{"compound": "Cu3V2O8", "space_group": "P21/c", "method": "r²SCAN+U", "mean free path at which the normalized cumulative κph reaches 0.5 at room temperature in r²SCAN+U BTE calculations [nm]": 51.8, "four-phonon scattering fraction for heat-carrying modes at room temperature from the Boltzmann transport equation with r2SCAN+U [%]": 11.2}
{"compound": "Li4Cr5Ti3O16", "space_group": "Cm", "method": "r²SCAN+U", "mean free path at which the normalized cumulative κph reaches 0.5 at room temperature in r²SCAN+U BTE calculations [nm]": 42.8, "four-phonon scattering fraction for heat-carrying modes at room temperature from the Boltzmann transport equation with r2SCAN+U [%]": 10.5}
{"compound": "Na2CoGeO4", "space_group": "Pmn21", "method": "r²SCAN+U", "mean free path at which the normalized cumulative κph reaches 0.5 at room temperature in r²SCAN+U BTE calculations [nm]": 47.0, "four-phonon scattering fraction for heat-carrying modes at room temperature from the Boltzmann transport equation with r2SCAN+U [%]": 8.1, "r2SCAN+U isotope effect P = κ_pure/κ_nat − 1 on the lattice thermal conductivity at room temperature [%]": 0.72}
{"compound": "Cu5MgO8", "space_group": "I-4m2", "method": "r²SCAN+U", "mean free path at which the normalized cumulative κph reaches 0.5 at room temperature in r²SCAN+U BTE calculations [nm]": 95.9, "four-phonon scattering fraction for heat-carrying modes at room temperature from the Boltzmann transport equation with r2SCAN+U [%]": 7.5}
{"compound": "Ag2CuRuO4", "space_group": "P2/m", "method": "r²SCAN+U", "mean free path at which the normalized cumulative κph reaches 0.5 at room temperature in r²SCAN+U BTE calculations [nm]": 10.7, "four-phonon scattering fraction for heat-carrying modes at room temperature from the Boltzmann transport equation with r2SCAN+U [%]": 16.0}
{"compound": "AgCoF6", "space_group": "No. 2", "method": "r²SCAN+U", "mean free path at which the normalized cumulative κph reaches 0.5 at room temperature in r²SCAN+U BTE calculations [nm]": 16.0, "four-phonon scattering fraction for heat-carrying modes at room temperature from the Boltzmann transport equation with r2SCAN+U [%]": 16.0}
{"compound": "Mg30NbVO32", "space_group": "No. 123", "method": "r²SCAN+U", "mean free path at which the normalized cumulative κph reaches 0.5 at room temperature in r²SCAN+U BTE calculations [nm]": 137.8, "four-phonon scattering fraction for heat-carrying modes at room temperature from the Boltzmann transport equation with r2SCAN+U [%]": 3.3}
{"compound": "Fe2(SeO4)3", "space_group": "No. 14", "method": "r²SCAN+U", "mean free path at which the normalized cumulative κph reaches 0.5 at room temperature in r²SCAN+U BTE calculations [nm]": 12.6, "four-phonon scattering fraction for heat-carrying modes at room temperature from the Boltzmann transport equation with r2SCAN+U [%]": 28.0}
{"compound": "AgCrO4", "space_group": "No. 2", "method": "r²SCAN+U", "mean free path at which the normalized cumulative κph reaches 0.5 at room temperature in r²SCAN+U BTE calculations [nm]": 12.7, "four-phonon scattering fraction for heat-carrying modes at room temperature from the Boltzmann transport equation with r2SCAN+U [%]": 22.2, "κL/κL,bulk for 50 nm grains at room temperature (r2SCAN+U) [%]": 76.2}
{"compound": "Fe2WO6", "space_group": "Pbcn", "method": "r²SCAN+U", "mean free path at which the normalized cumulative κph reaches 0.5 at room temperature in r²SCAN+U BTE calculations [nm]": 41.7, "four-phonon scattering fraction for heat-carrying modes at room temperature from the Boltzmann transport equation with r2SCAN+U [%]": 6.0, "r2SCAN+U isotope effect P = κ_pure/κ_nat − 1 on the lattice thermal conductivity at room temperature [%]": 0.57}
{"compound": "Mg30CoAlO32", "space_group": "No. 123", "method": "r²SCAN+U", "mean free path at which the normalized cumulative κph reaches 0.5 at room temperature in r²SCAN+U BTE calculations [nm]": 255.1, "four-phonon scattering fraction for heat-carrying modes at room temperature from the Boltzmann transport equation with r2SCAN+U [%]": 3.8}
{"compound": "MgFeCrO4", "space_group": "No. 74", "method": "r²SCAN+U", "mean free path at which the normalized cumulative κph reaches 0.5 at room temperature in r²SCAN+U BTE calculations [nm]": 180.7, "four-phonon scattering fraction for heat-carrying modes at room temperature from the Boltzmann transport equation with r2SCAN+U [%]": 3.4}
{"compound": "Ba2FeUO6", "space_group": "No. 225", "method": "r²SCAN+U", "mean free path at which the normalized cumulative κph reaches 0.5 at room temperature in r²SCAN+U BTE calculations [nm]": 7.5, "four-phonon scattering fraction for heat-carrying modes at room temperature from the Boltzmann transport equation with r2SCAN+U [%]": 12.9}
{"compound": "Cu6CrO8Cl", "space_group": "No. 225", "method": "r²SCAN+U", "mean free path at which the normalized cumulative κph reaches 0.5 at room temperature in r²SCAN+U BTE calculations [nm]": 45.0, "four-phonon scattering fraction for heat-carrying modes at room temperature from the Boltzmann transport equation with r2SCAN+U [%]": 11.1}
{"compound": "CrVMoO7", "space_group": "No. 2", "method": "r²SCAN+U", "mean free path at which the normalized cumulative κph reaches 0.5 at room temperature in r²SCAN+U BTE calculations [nm]": 4.8, "four-phonon scattering fraction for heat-carrying modes at room temperature from the Boltzmann transport equation with r2SCAN+U [%]": 31.8}
{"compound": "Mn2TiO4", "space_group": "No. 95", "method": "r²SCAN+U", "mean free path at which the normalized cumulative κph reaches 0.5 at room temperature in r²SCAN+U BTE calculations [nm]": 92.6, "four-phonon scattering fraction for heat-carrying modes at room temperature from the Boltzmann transport equation with r2SCAN+U [%]": 6.1}